First-principles data

1. S2 Te1 Zn3 (Cc, no. 9), holes: HSE06 + SOC Seebeck coefficient at 600 K (doping 1e+18 per cm³) 599 μV/K, Seebeck coefficient at 600 K (doping 1e+19 per cm³) 403 μV/K, Seebeck coefficient at 600 K (doping 1e+20 per cm³) 222 μV/K, Seebeck coefficient at 600 K (doping 1e+21 per cm³) 85 μV/K
2. Ba2 In1 O5 Y1 (Cmc2_1, no. 36), electrons: HSE06 + SOC Seebeck coefficient at 600 K (doping 1e+18 per cm³) -468 μV/K, Seebeck coefficient at 600 K (doping 1e+19 per cm³) -273 μV/K, Seebeck coefficient at 600 K (doping 1e+20 per cm³) -108 μV/K
3. Sr2Ta2O7 (strontium pyrotantalate) (Fd-3m, no. 227), holes: HSE06 + SOC Seebeck coefficient at 600 K (doping 1e+18 per cm³) 756 μV/K, Seebeck coefficient at 600 K (doping 1e+19 per cm³) 558 μV/K, Seebeck coefficient at 600 K (doping 1e+20 per cm³) 360 μV/K, Seebeck coefficient at 600 K (doping 1e+21 per cm³) 172 μV/K
4. BaGe2O5 (Cmce), electrons: HSE06 + SOC Seebeck coefficient at 600 K (doping 1e+18 per cm³) -442 μV/K, Seebeck coefficient at 600 K (doping 1e+19 per cm³) -250 μV/K, Seebeck coefficient at 600 K (doping 1e+20 per cm³) -91 μV/K
5. As1 Ga3 Se1 Te2 (Cm, no. 8), holes: r2SCAN + SOC (remark: The undoped crystal's own electrons and holes change the coefficient by 10 μV/K or more up to 10¹⁸ per cm³ at 900 K, and the second set's often at heavier doping and lower temperature too. Those values hang on the gap, and on giving electrons and holes the same relaxation time. r2SCAN usually makes a gap too narrow. HSE06 gives these bands a gap of 1.31 eV) Seebeck coefficient at 600 K (doping 1e+18 per cm³) 559 μV/K, Seebeck coefficient at 600 K (doping 1e+19 per cm³) 364 μV/K, Seebeck coefficient at 600 K (doping 1e+20 per cm³) 188 μV/K, Seebeck coefficient at 600 K (doping 1e+21 per cm³) 68 μV/K
6. Ba5 Pt1 Se4 (I4/mmm, no. 139), electrons: HSE06 + SOC Seebeck coefficient at 600 K (doping 1e+18 per cm³) -524 μV/K, Seebeck coefficient at 600 K (doping 1e+19 per cm³) -326 μV/K, Seebeck coefficient at 600 K (doping 1e+20 per cm³) -132 μV/K
7. K3AlF6 (potassium hexafluoroaluminate) (Fm-3m, no. 225), electrons: HSE06 + SOC Seebeck coefficient at 600 K (doping 1e+18 per cm³) -507 μV/K, Seebeck coefficient at 600 K (doping 1e+19 per cm³) -311 μV/K, Seebeck coefficient at 600 K (doping 1e+20 per cm³) -133 μV/K
8. CaSn(BO3)2 (R-3), electrons: HSE06 + SOC Seebeck coefficient at 600 K (doping 1e+18 per cm³) -547 μV/K, Seebeck coefficient at 600 K (doping 1e+19 per cm³) -350 μV/K, Seebeck coefficient at 600 K (doping 1e+20 per cm³) -168 μV/K, Seebeck coefficient at 600 K (doping 1e+21 per cm³) -57 μV/K
9. As1 O4 Zr1 (Cm, no. 8), holes: r2SCAN + SOC Seebeck coefficient at 600 K (doping 1e+18 per cm³) 783 μV/K, Seebeck coefficient at 600 K (doping 1e+19 per cm³) 585 μV/K, Seebeck coefficient at 600 K (doping 1e+20 per cm³) 387 μV/K, Seebeck coefficient at 600 K (doping 1e+21 per cm³) 189 μV/K
10. Mg2 P2 Se6 (R-3, no. 148), electrons: HSE06 + SOC Seebeck coefficient at 600 K (doping 1e+18 per cm³) -658 μV/K, Seebeck coefficient at 600 K (doping 1e+19 per cm³) -460 μV/K, Seebeck coefficient at 600 K (doping 1e+20 per cm³) -263 μV/K, Seebeck coefficient at 600 K (doping 1e+21 per cm³) -99 μV/K
11. HfZrTiNi3PdAs4 (Pm), electrons: HSE06 + SOC Seebeck coefficient at 600 K (doping 1e+18 per cm³) -9 μV/K, Seebeck coefficient at 600 K (doping 1e+19 per cm³) -10 μV/K, Seebeck coefficient at 600 K (doping 1e+20 per cm³) -21 μV/K, Seebeck coefficient at 600 K (doping 1e+21 per cm³) -72 μV/K
12. ErH3 (erbium trihydride) (P-3c1, no. 165), electrons: r2SCAN + SOC (remark: The undoped crystal's own electrons and holes change the coefficient by 10 μV/K or more up to 10¹⁹ per cm³ at 300 K, up to 10²⁰ at 600 K and up to 10²⁰ at 900 K, and the second set's often at heavier doping and lower temperature too. Those values, of which some even have their sign reversed, hang on the gap, and on giving electrons and holes the same relaxation time. r2SCAN can close a real gap. In the DFT code and without spin-orbit coupling, HSE06 gives these bands a gap of 0.15 eV) Seebeck coefficient at 600 K (doping 1e+18 per cm³) 7 μV/K, Seebeck coefficient at 600 K (doping 1e+19 per cm³) -9 μV/K, Seebeck coefficient at 600 K (doping 1e+20 per cm³) -84 μV/K